(111)-oriented Si slab with each top Si atom singly terminated by Cl, recoil ejection of Cl from the surface, kick 25° from the outward normal at a random open azimuth to the Cl atom, which has 1 Cl-Si bond to the surface and is outermost, 1.15 nm² cell at 0 K, one trajectory after a recoil of 5.496 eV by r²SCAN molecular dynamics → upward displacement of the Cl atom at 11.62 fs 0.54 angstrom, upward displacement of the Cl atom at 23.69 fs 1.01 angstrom, upward displacement of the Cl atom at 41.23 fs 1.53 angstrom, upward displacement of the Cl atom at 63.87 fs 2.04 angstrom, upward displacement of the Cl atom at 89.97 fs 2.54 angstrom, upward displacement of the Cl atom at 117.18 fs 3.04 angstrom
initially bare monoclinic HfO2(-111), then modified (added HCl: 3.1 per nm²), recoil ejection of Cl from the surface, single recoil event of 6.016 eV, outermost Cl knocked outward at 0° to the surface normal, 1 Cl-Hf bond to the substrate, 1.31 nm² supercell at 0 K by r²SCAN molecular dynamics (remark: the fragment may still share charge with the slab where its flight was stopped) → upward displacement of the Cl atom at 10.3 fs 0.57 angstrom, upward displacement of the Cl atom at 19.3 fs 1.04 angstrom, upward displacement of the Cl atom at 29.8 fs 1.53 angstrom, upward displacement of the Cl atom at 41.8 fs 2.04 angstrom, upward displacement of the Cl atom at 53.8 fs 2.52 angstrom
Cl/W(110) at a coverage of 1.2 atoms/nm², recoil ejection of Cl from the surface, individual trajectory of chlorine recoiling perpendicularly outward from the very top of the slab, initial kinetic energy 4.43 eV, 3 Cl–W bonds to the surface, 0 K, 0.85 nm² cell by r²SCAN molecular dynamics → upward displacement of the Cl atom at 10.55 fs 0.50 angstrom, upward displacement of the Cl atom at 23.26 fs 1.04 angstrom, upward displacement of the Cl atom at 38.57 fs 1.57 angstrom, upward displacement of the Cl atom at 54.12 fs 2.01 angstrom, upward displacement of the Cl atom at 77.09 fs 2.54 angstrom, upward displacement of the Cl atom at 103.72 fs 3.05 angstrom